- Rb2CdHf3O8 (space group R3m): r2SCAN meta-GGA Rb 4p PDOS per atom integrated over occupied states 6.0, barycentre of the filled part of the Rb 4p band referenced to the valence band edge E_v -9.45 eV, Cd 4d PDOS per atom integrated over occupied states 9.9, barycentre of the filled part of the Cd 4d band referenced to the valence band edge E_v -6.35 eV, Hf 5d PDOS per atom integrated over occupied states 1.7, barycentre of the filled part of the Hf 5d band referenced to the valence band edge E_v -3.03 eV
- ScVPt2Sn2 (space group Pmn21): r2SCAN meta-GGA Sc 3d PDOS per atom integrated over occupied states 1.8, barycentre of the filled part of the Sc 3d band referenced to the valence band edge E_v -2.08 eV, V 3d PDOS per atom integrated over occupied states 3.8, barycentre of the filled part of the V 3d band referenced to the valence band edge E_v -1.58 eV, Pt 5d PDOS per atom integrated over occupied states 8.9, barycentre of the filled part of the Pt 5d band referenced to the valence band edge E_v -3.89 eV
- Y6Au2Al (space group Immm): r2SCAN meta-GGA Y 4d PDOS per atom integrated over occupied states 2.0, centroid of the occupied Y 4d PDOS (E_F = 0) -1.53 eV, Au 5d PDOS per atom integrated over occupied states 9.5, centroid of the occupied Au 5d PDOS (E_F = 0) -5.37 eV, Al 3p PDOS per atom integrated over occupied states 2.6, centroid of the occupied Al 3p PDOS (E_F = 0) -1.72 eV
- Cs3K2TcO6 (space group C2/m): r2SCAN meta-GGA Cs 5p PDOS per atom integrated over occupied states 5.9, barycentre of the filled part of the Cs 5p band referenced to the valence band edge E_v -7.94 eV, K 3p PDOS per atom integrated over occupied states 6.0, barycentre of the filled part of the K 3p band referenced to the valence band edge E_v -12.38 eV, Tc 4d PDOS per atom integrated over occupied states 4.2, barycentre of the filled part of the Tc 4d band referenced to the valence band edge E_v -4.10 eV
- NH4Sb4F13 (space group I-4): r2SCAN meta-GGA Sb 5p PDOS per atom integrated over occupied states 1.1, barycentre of the filled part of the Sb 5p band referenced to the valence band edge E_v -3.50 eV, F 2p PDOS per atom integrated over occupied states 5.6, barycentre of the filled part of the F 2p band referenced to the valence band edge E_v -3.14 eV
- Sn6SiO8 (space group P6_3mc): r2SCAN meta-GGA O 2p PDOS per atom integrated over occupied states 5.0, barycentre of the filled part of the O 2p band referenced to the valence band edge E_v -3.83 eV
- MoNiAs2 (space group P63/mmc): r2SCAN meta-GGA As 4p PDOS per atom integrated over occupied states 3.5, centroid of the occupied As 4p PDOS (E_F = 0) -4.61 eV
- NaPu2Br6 (space group R3): r²SCAN+U Pu 6d PDOS per atom integrated over occupied states 1.6, Pu 5f PDOS per atom integrated over occupied states 5.6, barycentre of the filled part of the Pu 5f band referenced to the valence band edge E_v -1.22 eV, Br 4p PDOS per atom integrated over occupied states 5.4, barycentre of the filled part of the Br 4p band referenced to the valence band edge E_v -4.13 eV
- Hf3Nb2B6 (space group Cmmm): r2SCAN meta-GGA Hf 5d PDOS per atom integrated over occupied states 3.0, centroid of the occupied Hf 5d PDOS (E_F = 0) -2.85 eV, Nb 4d PDOS per atom integrated over occupied states 4.1, centroid of the occupied Nb 4d PDOS (E_F = 0) -2.46 eV, B 2p PDOS per atom integrated over occupied states 2.5, centroid of the occupied B 2p PDOS (E_F = 0) -4.00 eV
- Cs2Mg3NpF12 (space group R-3m): r²SCAN+U Cs 5p PDOS per atom integrated over occupied states 6.0, barycentre of the filled part of the Cs 5p band referenced to the valence band edge E_v -6.06 eV, Np 6d PDOS per atom integrated over occupied states 1.1, barycentre of the filled part of the Np 6d band referenced to the valence band edge E_v -4.38 eV, Np 5f PDOS per atom integrated over occupied states 3.6, barycentre of the filled part of the Np 5f band referenced to the valence band edge E_v -0.81 eV
- KCuF6 (space group R-3m): r2SCAN meta-GGA K 3p PDOS per atom integrated over occupied states 6.0, barycentre of the filled part of the K 3p band referenced to the valence band edge E_v -8.92 eV, Cu 3d PDOS per atom integrated over occupied states 8.4, barycentre of the filled part of the Cu 3d band referenced to the valence band edge E_v -4.99 eV, F 2p PDOS per atom integrated over occupied states 5.5, barycentre of the filled part of the F 2p band referenced to the valence band edge E_v -1.51 eV
- C18H12CuN6S4 (space group P-1): r²SCAN+rVV10 H 1s PDOS per atom integrated over occupied states 0.6, barycentre of the filled part of the H 1s band referenced to the valence band edge E_v -7.40 eV, S 3p PDOS per atom integrated over occupied states 4.3, barycentre of the filled part of the S 3p band referenced to the valence band edge E_v -3.15 eV